Calculated properties

## low-density amorphous structure of InGaZnO4 at 5.53 grams per cubic centimetre, Ga atom (bonded to 4 O; 3.99 Å from the defect) at interstitial H (charge -1; as a hydroxyl; nearest metals In at 2.5 Å, In at 2.7 Å, Zn at 2.7 Å, In at 2.7 Å and In at 2.9 Å)
r2SCAN results
remark: not checked against measurements; a learned potential made the glass; metals trap two of the electrons, and in HSE06 such forms are almost never as stable as charge +1; includes a lasting rearrangement of the glass; without the cell's charged background, about 0.2 eV higher per unit of positive charge; with the core hole its sign may differ
initial-state Ga 1s binding energy relative to the average for gallium in the defect-free film: 0.28 eV
change in the atom's initial-state Ga 1s binding energy on introducing the defect: 0.01 eV